{"compound": "NaSbO3/PbTiO3 on NaSbO3(001)", "method": "a dielectric-dependent hybrid + SOC", "remark": "this method failed a lab check: barrier for electrons", "electron barrier from NaSbO3 into PbTiO3 [eV]": 0.749}
{"compound": "In0.75Ga0.25As0.75Sb0.25/Al0.5Ga0.5As0.375Sb0.625, pseudomorphic on InP(001)", "method": "HSE06 + SOC", "electron barrier from In0.75Ga0.25As0.75Sb0.25 into Al0.5Ga0.5As0.375Sb0.625 [eV]": 1.05, "hole barrier from In0.75Ga0.25As0.75Sb0.25 into Al0.5Ga0.5As0.375Sb0.625 [eV]": 0.0919, "calculated band gap of In0.75Ga0.25As0.75Sb0.25 [eV]": 0.201, "calculated band gap of Al0.5Ga0.5As0.375Sb0.625 [eV]": 1.34}
{"compound": "GaAs0.875Sb0.125/Al0.5Ga0.5As0.75Sb0.25 on GaAs(001)", "method": "HSE06 + SOC", "electron barrier from GaAs0.875Sb0.125 into Al0.5Ga0.5As0.75Sb0.25 [eV]": 0.323, "hole barrier from GaAs0.875Sb0.125 into Al0.5Ga0.5As0.75Sb0.25 [eV]": 0.0650, "calculated band gap of GaAs0.875Sb0.125 [eV]": 1.06, "calculated band gap of Al0.5Ga0.5As0.75Sb0.25 [eV]": 1.44}
{"compound": "InxGa1−xAs (x = 0.3125)/In0.125Al0.625Ga0.25As0.5Sb0.5, pseudomorphic on In0.375Al0.625As(001)", "method": "HSE06 + SOC", "electron barrier from In0.3125Ga0.6875As into In0.125Al0.625Ga0.25As0.5Sb0.5 [eV]": 0.878, "hole barrier from In0.3125Ga0.6875As into In0.125Al0.625Ga0.25As0.5Sb0.5 [eV]": -0.173, "calculated band gap of In0.3125Ga0.6875As [eV]": 0.719, "calculated band gap of In0.125Al0.625Ga0.25As0.5Sb0.5 [eV]": 1.42}
{"compound": "GaAs1−xPx (x = 0.0625)/In0.5Al0.25Ga0.25P, pseudomorphic on GaAs(001)", "method": "HSE06 + SOC", "electron barrier from GaAs0.9375P0.0625 into In0.5Al0.25Ga0.25P [eV]": 0.269, "hole barrier from GaAs0.9375P0.0625 into In0.5Al0.25Ga0.25P [eV]": 0.578, "calculated band gap of GaAs0.9375P0.0625 [eV]": 1.35, "calculated band gap of In0.5Al0.25Ga0.25P [eV]": 2.20}
{"compound": "Ge/Si1−xGex (x = 0.1875), pseudomorphic on Si0.375Ge0.625(001)", "method": "HSE06 + SOC", "electron barrier from Ge into Si0.8125Ge0.1875 [eV]": -0.560, "hole barrier from Ge into Si0.8125Ge0.1875 [eV]": 0.631, "calculated band gap of Ge [eV]": 0.695, "calculated band gap of Si0.8125Ge0.1875 [eV]": 0.766}
{"compound": "GaAs0.0625Sb0.9375/AlAs on In0.49Ga0.51As(110)", "method": "HSE06 + SOC", "electron barrier from GaAs0.0625Sb0.9375 into AlAs [eV]": 0.0792, "hole barrier from GaAs0.0625Sb0.9375 into AlAs [eV]": 1.36, "calculated band gap of GaAs0.0625Sb0.9375 [eV]": 0.384, "calculated band gap of AlAs [eV]": 1.83}
{"compound": "Al0.1875Ga0.8125N/Al0.75Ga0.25N on Al0.75Ga0.25N(10−10)", "method": "HSE06 + SOC", "electron barrier from Al0.1875Ga0.8125N into Al0.75Ga0.25N [eV]": 0.633, "calculated band gap of Al0.1875Ga0.8125N [eV]": 3.79, "calculated band gap of Al0.75Ga0.25N [eV]": 4.93}
{"compound": "InxGa1−xAs (x = 0.4375)/AlxGa1−xAs (x = 0.625), pseudomorphic on GaAs(001)", "method": "HSE06 + SOC", "electron barrier from In0.4375Ga0.5625As into Al0.625Ga0.375As [eV]": 0.659, "hole barrier from In0.4375Ga0.5625As into Al0.625Ga0.375As [eV]": 0.512, "calculated band gap of In0.4375Ga0.5625As [eV]": 0.784, "calculated band gap of Al0.625Ga0.375As [eV]": 1.95}
{"compound": "Al0.625Ga0.375N/GaN on AlN(0001)", "method": "HSE06 + SOC", "electron barrier from Al0.625Ga0.375N into GaN [eV]": -0.768, "calculated band gap of Al0.625Ga0.375N [eV]": 4.69, "calculated band gap of GaN [eV]": 3.32}
{"compound": "ZnSe/MgS on GaAs(110)", "method": "HSE06 + SOC", "electron barrier from ZnSe into MgS [eV]": 0.597, "hole barrier from ZnSe into MgS [eV]": 1.62, "calculated band gap of ZnSe [eV]": 2.32, "calculated band gap of MgS [eV]": 4.53}
{"compound": "In0.875Ga0.125As/Al0.5Ga0.5As0.5625Sb0.4375 on In0.375Al0.625As(001)", "method": "HSE06 + SOC", "electron barrier from In0.875Ga0.125As into Al0.5Ga0.5As0.5625Sb0.4375 [eV]": 1.09, "hole barrier from In0.875Ga0.125As into Al0.5Ga0.5As0.5625Sb0.4375 [eV]": -0.0428, "calculated band gap of In0.875Ga0.125As [eV]": 0.376, "calculated band gap of Al0.5Ga0.5As0.5625Sb0.4375 [eV]": 1.42}
{"compound": "InxGa1−xAs (x = 0.875)/InxAl1−xP (x = 0.6875), pseudomorphic on In0.625Al0.375As(001)", "method": "HSE06 + SOC", "electron barrier from In0.875Ga0.125As into In0.6875Al0.3125P [eV]": 0.876, "hole barrier from In0.875Ga0.125As into In0.6875Al0.3125P [eV]": 0.502, "calculated band gap of In0.875Ga0.125As [eV]": 0.362, "calculated band gap of In0.6875Al0.3125P [eV]": 1.74}
{"compound": "InAs/In0.25Al0.75As0.375Sb0.625 on InP(110)", "method": "HSE06 + SOC", "electron barrier from InAs into In0.25Al0.75As0.375Sb0.625 [eV]": 0.748, "hole barrier from InAs into In0.25Al0.75As0.375Sb0.625 [eV]": -0.168, "calculated band gap of InAs [eV]": 0.375, "calculated band gap of In0.25Al0.75As0.375Sb0.625 [eV]": 0.955}
{"compound": "Al0.125Ga0.875As0.5625Sb0.4375/InxAl1−xAs (x = 0.25), pseudomorphic on InP(001)", "method": "HSE06 + SOC", "electron barrier from Al0.125Ga0.875As0.5625Sb0.4375 into In0.25Al0.75As [eV]": 0.260, "hole barrier from Al0.125Ga0.875As0.5625Sb0.4375 into In0.25Al0.75As [eV]": 0.650, "calculated band gap of Al0.125Ga0.875As0.5625Sb0.4375 [eV]": 0.843, "calculated band gap of In0.25Al0.75As [eV]": 1.75}
{"compound": "ZnSe/Hg0.1875Zn0.4375Cd0.375S, pseudomorphic on GaAs(001)", "method": "HSE06 + SOC", "electron barrier from ZnSe into Hg0.1875Zn0.4375Cd0.375S [eV]": -0.713, "hole barrier from ZnSe into Hg0.1875Zn0.4375Cd0.375S [eV]": 0.489, "calculated band gap of ZnSe [eV]": 2.32, "calculated band gap of Hg0.1875Zn0.4375Cd0.375S [eV]": 2.09}
{"compound": "In0.8125Ga0.1875As0.875Sb0.125/Al0.875Ga0.125As0.125Sb0.875, pseudomorphic on InAs(001)", "method": "HSE06 + SOC", "electron barrier from In0.8125Ga0.1875As0.875Sb0.125 into Al0.875Ga0.125As0.125Sb0.875 [eV]": 1.34, "hole barrier from In0.8125Ga0.1875As0.875Sb0.125 into Al0.875Ga0.125As0.125Sb0.875 [eV]": -0.0519, "calculated band gap of In0.8125Ga0.1875As0.875Sb0.125 [eV]": 0.177, "calculated band gap of Al0.875Ga0.125As0.125Sb0.875 [eV]": 1.47}
{"compound": "InxGa1−xSb (x = 0.625)/In0.4375Al0.5625As0.5625Sb0.4375, pseudomorphic on In0.25Al0.75Sb(001)", "method": "HSE06 + SOC", "electron barrier from In0.625Ga0.375Sb into In0.4375Al0.5625As0.5625Sb0.4375 [eV]": 0.159, "hole barrier from In0.625Ga0.375Sb into In0.4375Al0.5625As0.5625Sb0.4375 [eV]": 0.493, "calculated band gap of In0.625Ga0.375Sb [eV]": 0.177, "calculated band gap of In0.4375Al0.5625As0.5625Sb0.4375 [eV]": 0.830}
{"compound": "Si1−xGex (x = 0.375)/Ge1−xSnx (x = 0.03125), pseudomorphic on Si0.625Ge0.375(001)", "method": "HSE06 + SOC", "electron barrier from Si0.625Ge0.375 into Ge0.96875Sn0.03125 [eV]": 0.272, "hole barrier from Si0.625Ge0.375 into Ge0.96875Sn0.03125 [eV]": -0.726, "calculated band gap of Si0.625Ge0.375 [eV]": 0.990, "calculated band gap of Ge0.96875Sn0.03125 [eV]": 0.537}
{"compound": "HgxCd1−xTe (x = 0.6875)/Hg0.375Cd0.625S0.3125Te0.6875, pseudomorphic on CdTe(001)", "method": "HSE06 + SOC", "electron barrier from Hg0.6875Cd0.3125Te into Hg0.375Cd0.625S0.3125Te0.6875 [eV]": 0.155, "hole barrier from Hg0.6875Cd0.3125Te into Hg0.375Cd0.625S0.3125Te0.6875 [eV]": 0.212, "calculated band gap of Hg0.6875Cd0.3125Te [eV]": 0.105, "calculated band gap of Hg0.375Cd0.625S0.3125Te0.6875 [eV]": 0.472}
{"compound": "In0.4375Ga0.5625As0.5625P0.4375/AlAs1−xPx (x = 0.25), pseudomorphic on GaAs(001)", "method": "HSE06 + SOC", "electron barrier from In0.4375Ga0.5625As0.5625P0.4375 into AlAs0.75P0.25 [eV]": 0.0981, "hole barrier from In0.4375Ga0.5625As0.5625P0.4375 into AlAs0.75P0.25 [eV]": 0.561, "calculated band gap of In0.4375Ga0.5625As0.5625P0.4375 [eV]": 1.28, "calculated band gap of AlAs0.75P0.25 [eV]": 1.94}
{"compound": "In0.4375Ga0.5625Sb/In0.125Al0.875As0.375Sb0.625 on In0.125Al0.875Sb(001)", "method": "HSE06 + SOC", "electron barrier from In0.4375Ga0.5625Sb into In0.125Al0.875As0.375Sb0.625 [eV]": 0.437, "hole barrier from In0.4375Ga0.5625Sb into In0.125Al0.875As0.375Sb0.625 [eV]": 0.500, "calculated band gap of In0.4375Ga0.5625Sb [eV]": 0.279, "calculated band gap of In0.125Al0.875As0.375Sb0.625 [eV]": 1.22}
{"compound": "ZnxMg1−xSe (x = 0.75)/InxAl1−xP (x = 0.3125), pseudomorphic on GaAs0.6875P0.3125(110)", "method": "HSE06 + SOC", "remark": "this method failed a lab check: barrier for electrons", "electron barrier from Zn0.75Mg0.25Se into In0.3125Al0.6875P [eV]": -0.0702}
{"compound": "Si1−xGex (x = 0.8125)/Si0.1875Ge0.71875Sn0.09375, pseudomorphic on Si0.125Ge0.875(001)", "method": "HSE06 + SOC", "electron barrier from Si0.1875Ge0.8125 into Si0.1875Ge0.71875Sn0.09375 [eV]": -0.00779, "hole barrier from Si0.1875Ge0.8125 into Si0.1875Ge0.71875Sn0.09375 [eV]": -0.188, "calculated band gap of Si0.1875Ge0.8125 [eV]": 0.892, "calculated band gap of Si0.1875Ge0.71875Sn0.09375 [eV]": 0.696}
{"compound": "Al0.1875Ga0.8125N/AlN on Al0.75Ga0.25N(10−10)", "method": "HSE06 + SOC", "electron barrier from Al0.1875Ga0.8125N into AlN [eV]": 1.02, "calculated band gap of Al0.1875Ga0.8125N [eV]": 3.79, "calculated band gap of AlN [eV]": 5.57}
{"compound": "InAs/In0.5Al0.5As0.875Sb0.125, pseudomorphic on InAs0.75P0.25(001)", "method": "HSE06 + SOC", "electron barrier from InAs into In0.5Al0.5As0.875Sb0.125 [eV]": 0.618, "hole barrier from InAs into In0.5Al0.5As0.875Sb0.125 [eV]": 0.0806, "calculated band gap of InAs [eV]": 0.308, "calculated band gap of In0.5Al0.5As0.875Sb0.125 [eV]": 1.01}
{"compound": "ZnxCd1−xSe (x = 0.0625)/MgSe, pseudomorphic on InP(001)", "method": "HSE06 + SOC", "electron barrier from Zn0.0625Cd0.9375Se into MgSe [eV]": 1.26, "hole barrier from Zn0.0625Cd0.9375Se into MgSe [eV]": 0.913, "calculated band gap of Zn0.0625Cd0.9375Se [eV]": 1.36, "calculated band gap of MgSe [eV]": 3.52}
{"compound": "In0.1875Ga0.8125As0.625Sb0.375/Al0.5625Ga0.4375As0.375Sb0.625 on InP(001)", "method": "HSE06 + SOC", "electron barrier from In0.1875Ga0.8125As0.625Sb0.375 into Al0.5625Ga0.4375As0.375Sb0.625 [eV]": 0.735, "hole barrier from In0.1875Ga0.8125As0.625Sb0.375 into Al0.5625Ga0.4375As0.375Sb0.625 [eV]": 0.0824, "calculated band gap of In0.1875Ga0.8125As0.625Sb0.375 [eV]": 0.552, "calculated band gap of Al0.5625Ga0.4375As0.375Sb0.625 [eV]": 1.37}
{"compound": "LaInO3/PbSnO3 on PbSnO3(001)", "method": "a dielectric-dependent hybrid + SOC", "remark": "this method failed a lab check: barrier for electrons", "electron barrier from LaInO3 into PbSnO3 [eV]": -1.36}
{"compound": "InxGa1−xAs (x = 0.3125)/In0.125Al0.3125Ga0.5625As, pseudomorphic on In0.25Ga0.75As(001)", "method": "HSE06 + SOC", "electron barrier from In0.3125Ga0.6875As into In0.125Al0.3125Ga0.5625As [eV]": 0.446, "hole barrier from In0.3125Ga0.6875As into In0.125Al0.3125Ga0.5625As [eV]": 0.161, "calculated band gap of In0.3125Ga0.6875As [eV]": 0.809, "calculated band gap of In0.125Al0.3125Ga0.5625As [eV]": 1.42}
{"compound": "ZnxCd1−xSe (x = 0.1875)/CdxMg1−xSe (x = 0.5625), pseudomorphic on Zn0.125Cd0.875Se(001)", "method": "HSE06 + SOC", "electron barrier from Zn0.1875Cd0.8125Se into Cd0.5625Mg0.4375Se [eV]": 0.423, "hole barrier from Zn0.1875Cd0.8125Se into Cd0.5625Mg0.4375Se [eV]": 0.305, "calculated band gap of Zn0.1875Cd0.8125Se [eV]": 1.48, "calculated band gap of Cd0.5625Mg0.4375Se [eV]": 2.21}
{"compound": "GaN/AlN on Al0.3125Ga0.6875N(10−10)", "method": "HSE06 + SOC", "electron barrier from GaN into AlN [eV]": 1.16, "calculated band gap of GaN [eV]": 3.33, "calculated band gap of AlN [eV]": 5.32, "experimental value": "the interface of AlN with GaN (zincblende): conduction band offset 1.4 eV (in size, at Gamma point)"}